r²SCAN run on In3PAsSb (Imm2), (100)-oriented surface, slab thickness = 10.9 Å finished: ionization potential = 4.9 eV
optB88-vdW run on NbMoS4 (P-6m2), W_Nb center, (0001)-oriented, in-plane biaxial strain of +3%, 1 of 4 sites doped (remark: doubtful: it includes the strain energy of another functional's geometry) finished: substitution energy = 0.8 eV
RPBE run on Sc2AlN3 (C2/c), (010)-oriented surface, slab thickness = 13.9 Å finished: electron affinity = 3.1 eV
PBEsol run on SnGe3Te4 (Cm) finished: volume = 27 Å³/atom
PBEsol run on Si3C2Ge (P3m1), Bi_Ge center, 1/4 substitution (remark: doubtful) finished: substitution energy = 2.2 eV
EAM (force field) run on C14 Laves phase TiFe2, (10-10)-oriented surface, slab thickness = 11.9 Å finished: surface energy = 1.9 J/m2
PET-OMAD-S+D3(BJ) (machine-learned potential) run on lead tetrafluoride (I4/mmm), sheet, thickness of 2 layers finished: cleavage energy = 0.3 J/m2
PW91 run on double perovskite Ba2ScNbO6 (Fm-3m), Hf_Nb center, 1/4 substitution (remark: doubtful) finished: net spin moment of the cell = 0.307 μB, largest spin moment on one atom = 0.017 μB